DFT results

rhombohedral InGa$_4$Al$_2$P$_7$ (space group No. 160), neutral vacant P site (Va$_\text{P}$) (site 1 of 7), pure-element reservoirs, 42-atom supercell by SevenNet-0+D3(BJ) (machine-learned potential) => E$_f$ 2.02 eV